First-principles data

Hf10Ga6N (space group P-31m), (11-20) surface, 7.9 Å film / HSE06 / E_vac − E_F: 4.49 eV
tetragonal CaSc2In3 (space group P4/mmm, tetragonal), (101) face, film thickness 13.6 Å / r2SCAN / E_vac − E_F: 3.48 eV
trigonal Hf2Ni4ZnAl (space group P-3m1, trigonal), (11-20) face, film thickness 10.1 Å / PBEsol / E_vac − E_F: 4.48 eV
tetragonal Hf2ZrNi (space group P4/mmm, tetragonal), (110) face, film thickness 11.2 Å / WC / E_vac − E_F: 3.35 eV
monoclinic Y6BSe3S2 (space group C2/m, monoclinic), (010) face, film thickness 11.7 Å / rev-vdW-DF2 / E_vac − E_F: 2.89 eV
monoclinic IrSnSe4 (space group C2/m, monoclinic), 2D sheet, 4 ML / rVV10 / E_vac − E_F: 5.80 eV
Ni5Si (space group Cmmm), (010) surface, 5.1 Å film / r2SCAN / E_vac − E_F: 4.88 eV
AuAg2In (space group I4/mmm), (100) surface, 8.2 Å film / TM / E_vac − E_F: 4.41 eV
MoO2, (110) film, about 10 Å thick / HISS / E_vac − E_F: 5.60 eV
tetragonal MgLa2N2 (space group I4/mmm, tetragonal), (110) face, film thickness 10.6 Å / HISS+SOC / E_vac − E_F: 2.18 eV
monoclinic ordered Ga2S1.5Te1.5 (space group Cm, monoclinic), 2D sheet, layer number N = 1 / r2SCAN+D3(BJ) / E_vac − E_F: 4.97 eV
Hf2ZrIn3, (010)-cut slab, ~13 Å slab cut parallel to {110} of the tetragonal parent structure, with Cd occupying the outermost In sites / HSE06 / E_vac − E_F: 3.93 eV
trigonal PbMn2O6 (space group P-31m, trigonal), (11-20) face, film thickness 9.8 Å / HSE12s (remark: not the ground state; doubtful: this k-mesh is coarse for a metal) / E_vac − E_F: 7.85 eV
orthorhombic In2Al (space group Fddd, orthorhombic), (010) face, film thickness 4.8 Å / vdW-DF / E_vac − E_F: 3.98 eV
tetragonal Ti5In2Sb (space group I4/mmm, tetragonal), (100) face, film thickness 8.3 Å / PBEsol / E_vac − E_F: 4.14 eV
Ba2NiO4 (space group I4/mmm), (001) surface, 19.3 Å film / r2SCAN / E_vac − E_F: 3.14 eV
trigonal YScPd2Ga2 (space group P-3m1, trigonal), (11-20) face, film thickness 6.6 Å / vdW-DF3-opt1 / E_vac − E_F: 4.13 eV
monoclinic AgBrCl (space group Cm, monoclinic), 2D sheet, layer number N = 1 / r2SCAN+D3(BJ) (remark: doubtful) / E_vac − E_F: 6.48 eV
tetragonal La2IrPd (space group P4/mmm, tetragonal), (110) face, film thickness 5.0 Å / r2SCAN+SOC / E_vac − E_F: 2.57 eV
Sc3Se, (001)-cut slab, thickness: approx. 8 Å / LDA / E_vac − E_F: 3.38 eV
MgZrAl (space group P-62m), (10-10) surface, 6.8 Å film / r2SCAN+rVV10 / E_vac − E_F: 3.93 eV
Pd2Ni, (001)-cut slab, ~12 Å slab cut parallel to {110} of the cubic parent structure, with Rh occupying the outermost Pd sites / HSE06 / E_vac − E_F: 4.24 eV
LaIrAuGa2 (space group P4/nmm), (100) surface, 6.4 Å film / r2SCAN / E_vac − E_F: 3.94 eV
tetragonal AgIn4 (space group I4/mmm, tetragonal), (110) face, film thickness 7.0 Å / r2SCAN / E_vac − E_F: 4.15 eV